## W2MoAl in Ama2, vanadium at the Mo position, 1/8 substitution
r²SCAN+rVV10 results
near-Fermi-level density of states (DOS, window half-width ≈ 0.4 eV): 0.368 states/eV per atom

## 1T-NbSe2 in P-3m1, Ni substituting for Nb, 1 in 9
optB88-vdW results
near-Fermi-level density of states (DOS, window half-width ≈ 0.4 eV): 0.548 states/eV per atom

## La2RuN3 in Immm, neutral N-site vacancy (VN) (next to 2 Ru), supercell size: 30 atoms
DFT (PBEsol) results
near-Fermi-level density of states (DOS, window half-width ≈ 0.4 eV): 0.589 states/eV per atom

## CoPt6In in Pmmm, Ni at the Co position (NiCo), 1/4 substitution
DFT (PBEsol) results
near-Fermi-level density of states (DOS, window half-width ≈ 0.4 eV): 1.028 states/eV per atom
spin polarization near E_F: -0.54 %
total spin moment m_s of the cell: 1.916 μB
highest spin magnetic moment among all atomic sites: 2.145 μB